Computed values

| Formula | Symmetry | Method | Remark | Result |
|---|---|---|---|---|
| Ba2Sr2Ti2Se5S3 | P1 | DFT-PBEsol | - | formation energy from the elements -1.73 eV atom⁻¹ |
| tetragonal ordered Hf0.5Ti0.5N | I4_1/amd, no. 141 | r²SCAN+rVV10 | - | mean atomic volume 10.6 Å3/atom |
| Cs2ThBr3Cl2I | Fmm2 | DFT-PBEsol | - | calculated bandgap 3.67 eV |
| cubic V6PtMg | Pm-3, no. 200 | MACE-MPA-0 (machine-learned potential) | without LO-TO splitting | highest Γ-point phonon frequency 332 cm^-1 |